Computed values

AlN (wurtzite), In content 16.7% of cation sites ((0001) film at -1% biaxial strain, one quasi-random Al40In8N48 cell, single domain) was studied in r2SCAN+rVV10 (remark: not checked against measurements), where its elastic stiffness constant C11 equals 381 GPa, its elastic stiffness constant C12 equals 149 GPa, its elastic stiffness constant C13 equals 109 GPa, its elastic stiffness constant C33 equals 386 GPa and its elastic stiffness constant C44 equals 101 GPa.
Within r2SCAN+rVV10, Hf₀.₅Zr₀.₅O₂, polar orthorhombic phase (Pca21) ((101) film at 0% biaxial strain, one quasi-random Hf16Zr16O64 cell, single domain, axis 1 the long one and 3 along the polarization as counted from fluorite) (remark: not checked against measurements) is found to have an elastic stiffness constant C11 of 397 GPa, an elastic stiffness constant C22 of 405 GPa, an elastic stiffness constant C33 of 391 GPa, an elastic stiffness constant C23 of 131 GPa, an elastic stiffness constant C13 of 116 GPa and an elastic stiffness constant C12 of 154 GPa.